First-principles data

- AlCu intermetallic (P4/mmm, no. 123), +1% biaxial strain in the (110) plane: DFT (PBE) (remark: without LO-TO splitting) highest zone-center phonon 242 cm⁻¹
- gallium aluminum nitride GaAlN₂ (R3m, no. 160): DFT-LDA (remark: without LO-TO splitting) highest zone-center phonon 724 cm⁻¹
- MgGeN₂ (magnesium germanium nitride) (P3m1, no. 156): DFT (r2SCAN) (remark: without LO-TO splitting) highest zone-center phonon 838 cm⁻¹
- NbO (niobium monoxide) (Pm3̄m, no. 221): DFT (PBEsol) (remark: without LO-TO splitting) highest zone-center phonon 508 cm⁻¹